monoclinic hafnia (space group P2$_1$/c), point defect La$_{\mathrm{Hf}}$, charge 0, spin 1/2, about C1 symmetry, nucleus: Hf with 7 O at 2.02 to 2.46 Å, 2.04 Å from the atom with the most spin by hybrid DFT (HSE06) (remark: the isotropic part lacks core polarization) -> principal ¹⁷⁷Hf hyperfine value (smallest in size) -21.2 MHz, principal ¹⁷⁷Hf hyperfine value (middle in size) -22.1 MHz, principal ¹⁷⁷Hf hyperfine value (largest in size) -24.6 MHz